ScCu2AlO4 (P2/m) was studied in GW (G0W0 from PBE), where its calculated smallest direct gap equals 3.129 eV.
intermetallic Fe5Co2MnNi2 (P4/mmm, #123) was studied in DFT-PBEsol, where its magnetic moment equals 1.88 μB/atom.
Within DFT (r2SCAN), tungsten titanium vanadium sulfide (WTi2VS8) (Cmm2, #35) is found to have a near-Fermi-level density of states (DOS, window half-width ≈ 0.4 eV) of 0.603 states/eV per atom.
Within DFT (LDA), Pb2TiSnO6 (P4mm) (-1% biaxial strain in the (001) plane) is found to have a calculated smallest direct gap of 2.217 eV.
Within MACE-MPA-0 (machine-learned potential), HfGeSi2O8 (P3m1) (at 4.5 GPa) is found to have a mean atomic volume of 20.4 Å3/atom.
Within DFT (LDA), tetragonal LiInO2 ((001) plane strained biaxially by +2.4%) is found to have a mean atomic volume of 10.9 Å3/atom.
Within DFT-PBEsol, Ge5CSi10 (P1) is found to have a density ρ of 3.525 g cm⁻³, an average nearest-neighbor distance of 2.228 angstrom, an a-axis length of 6.563 angstrom, a cell length b of 7.591 angstrom, a lattice parameter c of 7.596 angstrom and an average nearest-neighbor distance at the 4-coordinate C site of 2.030 angstrom.
Within rev-vdW-DF2, manganese gold phosphide (MnAuP) (P-62m, #189) (remark: doubtful: it includes the strain energy of another functional's geometry) is found to have a formation energy of 0.18 eV/atom.